Im-3m W(110) on Pnma SrCO3(001) by r²SCAN+rVV10 (remark: this method failed a lab check: work of separation) → interfacial work of separation 0.551 J/m2
rhombohedral RbSmS2(0001) with a rhombohedral Bi2Se3(0001) overlayer by r²SCAN+rVV10 → interfacial work of separation 0.289 J/m2, minimum atom–atom distance between film and substrate 3.60 Å, potential step due to the interface dipole 2.56 eV
Al11Mn4 in P-1, #2 by DFT (r2SCAN) → maximum local magnetic moment 2.62 μ_B, saturation magnetisation μ_0M_s 0.12 T, Fermi-level spin polarization magnitude 10 %
Hg0.0625Mg0.9375S0.6875Se0.25Te0.0625/InP heterojunction grown on InP(110) by HSE06+SOC → VBO (Hg0.0625Mg0.9375S0.6875Se0.25Te0.0625 − InP) -1.07 eV, theoretical energy gap of Hg0.0625Mg0.9375S0.6875Se0.25Te0.0625 2.88 eV, theoretical energy gap of InP 1.38 eV
P63/mmc WS2(0001) on F-43m VFeSb(110) by r²SCAN+rVV10 → interfacial work of separation 0.717 J/m2, minimum atom–atom distance between film and substrate 2.20 Å, potential step due to the interface dipole 0.529 eV
Bi3CuTi2Zr3 in P63/mcm, #193 by DFT (r2SCAN) → work of adhesion to MgO(001) (r2SCAN) 0.28 J/m2
Fm-3m PbTe(100) on P4/nmm BaHBr(001) by r²SCAN+rVV10 with HSE06 band edges → VBO (PbTe − BaHBr) 1.78 eV, CBO (PbTe − BaHBr) -1.91 eV
Zr5CuBi3 in P63/mcm, (11-20) surface by r²SCAN+rVV10 → surface energy 1.47 J/m2
monolayer PtS2 on TiS2 by r²SCAN+rVV10 with HSE06 band edges (remark: this method failed a lab check: a barrier's change between two contacts, against spectra) → n-type barrier height 1.52 eV, p-type barrier height 1.13 eV
tetragonal SnO2(100) with a monoclinic Te2O5(001) overlayer by r²SCAN+rVV10 → interfacial work of separation 1.08 J/m2, minimum atom–atom distance between film and substrate 2.06 Å
Ga3Zr2 in Fdd2, #43 by DFT (r2SCAN) → formation energy per atom -0.69 eV/atom
orthorhombic Cr2B by DFT (r2SCAN) → maximum local magnetic moment 1.15 μ_B, saturation magnetisation μ_0M_s 0.00 T, Fermi-level spin polarization magnitude 0.00 %, energy advantage of parallel spin alignment over the best alternative arrangement -11 meV per magnetic atom
Fm-3m Mg2Sn(111) on Fm-3m TbN(100) by r²SCAN+rVV10 with HSE06 band edges (remark: 4f levels left out) → VBO (Mg2Sn − TbN) 1.22 eV, CBO (Mg2Sn − TbN) 0.537 eV
monolayer CdCl2 stacked on monolayer GaS by r²SCAN+rVV10 → binding energy Eb 10.6 meV Å⁻², d_interlayer 3.36 Å, interface dipole barrier -0.0315 eV
D0a TaNi3(001)/hexagonal BN(0001) interface by r²SCAN+rVV10 with HSE06 band edges (remark: this method failed a lab check: a barrier's change between two metals on one substrate) → n-type barrier height 2.64 eV, p-type barrier height 2.88 eV
rhombohedral Ni3S2(10-11)/rhombohedral Ca2PI(10-14) interface by r²SCAN+rVV10 with HSE06 band edges (remark: this method failed a lab check: a barrier's change between two metals on one substrate) → n-type barrier height 1.53 eV, p-type barrier height 0.791 eV